Calculated properties

hybrid DFT (HSE06) run on KRuTeO6 (P312), (11-20) surface, 7.8 Å film (remark: not the ground state) finished: ionization energy = 7.1 eV
sX-LDA run on orthorhombic InSb3S6 (Cmc21, No. 36), two-dimensional structure, N = 2 layers finished: ionization energy = 6.4 eV
hybrid DFT (HSE06) run on tetragonal KNaNbOF5 (P4/nmm, No. 129), (100) face, film thickness 6.0 Å finished: ionization energy = 9.4 eV
hybrid DFT (HSE06) run on zirconium disulfide, two-dimensional structure finished: ionization energy = 7.1 eV
DFT (r2SCAN) run on CsHSe, slab cut parallel to the (100) plane, thickness: approx. 10 Å, indexing: ordered cell, substitution: Rb for outermost Cs finished: ionization energy = 4.4 eV
DFT (r2SCAN) run on orthorhombic ordered Sn0.5Si1.5GeC (Fmm2, No. 42), (110) face, film thickness 12.3 Å finished: ionization energy = 4.9 eV
rev-vdW-DF2 run on tetragonal ordered BiOCl0.5Br0.5 (P4mm, No. 99), two-dimensional structure, N = 2 layers (remark: doubtful) finished: ionization energy = 7.4 eV
DFT (r2SCAN) run on Hf2TiS5Se, neutral Se on the S site (site 2 of 5) in a sheet, cell size N_atoms = 27 finished: ionization energy = 6.3 eV
hybrid DFT (HSE06) run on cubic Fr2RbLuF6 (Fm-3m, No. 225), (110) face, film thickness 6.8 Å finished: ionization energy = 8.1 eV
HLE16 run on KIn2ClBr2 (I4/mmm), (110) surface, 6.4 Å film finished: ionization energy = 5.8 eV
DFT (PBEsol) run on monoclinic MoGaO3 (C2/c, No. 15), (110) face, film thickness 13.4 Å (remark: not the ground state) finished: ionization energy = 4.1 eV
DFT (LDA) run on trigonal Pt2PdSe6 (P-31m, No. 162), two-dimensional structure, N = 2 layers finished: ionization energy = 5.1 eV
HISS run on trigonal NaGeBiTe3 (P3m1, No. 156), (11-20) face, film thickness 4.3 Å finished: ionization energy = 5.2 eV
hybrid DFT (HSE06) run on rhombohedral LiAuH2 (R-3m, No. 166), (11-20) face, film thickness 4.7 Å finished: ionization energy = 5.5 eV
DFT (LDA) run on rhombohedral MgPbS2 (R-3m, No. 166), (11-20) face, film thickness 7.8 Å finished: ionization energy = 5.3 eV
HSEsol run on monoclinic CsMgTlTe2 (C2/m, No. 12), (010) face, film thickness 4.7 Å finished: ionization energy = 4.4 eV
DFT (PBEsol) run on Li2ZrO3 (Cmmm), (010) surface, 14.2 Å film finished: ionization energy = 6.0 eV
TM run on tetragonal Rb2GeBr2I2 (I4/mmm, No. 139), (001) face, film thickness 9.1 Å finished: ionization energy = 4.7 eV
DFT (LDA) run on triclinic niobium oxide dibromide (P-1, No. 2), two-dimensional structure, 1L finished: ionization energy = 5.8 eV
hybrid DFT (HSE06) run on trigonal CsGeSbBr6 (P312, No. 149), (11-20) face, film thickness 3.6 Å finished: ionization energy = 6.4 eV
HSE12 run on monoclinic Sr2Bi2O2Se3 (C2/m, No. 12), (010) face, film thickness 4.1 Å finished: ionization energy = 5.8 eV
hybrid DFT (HSE06) run on anticotunnite lithium oxide, (010) face, film thickness 7.7 Å finished: ionization energy = 4.8 eV
N12-SX run on LuScS2Br2, two-dimensional structure (remark: doubtful) finished: ionization energy = 7.3 eV
hybrid DFT (HSE06) run on rhombohedral ordered Ga0.25Al0.75P0.25Sb0.75 (R3m, No. 160), (11-20) face, film thickness 6.4 Å finished: ionization energy = 5.4 eV